DFT results

Formula	System	Method	Fluorine-xenon distance in the transition-state geometry, for the bond that breaks [angstrom]	Lower bound on the imaginary-mode wavenumber of the transition state [cm-1]
clean zincblende ZnS(110)	etch step XeF2(g) → F (on 1 Zn) + XeF (on 1 S) (XeF2 breaking its Xe-F bond), 1.22 nm² surface cell	r²SCAN+rVV10	2.42	114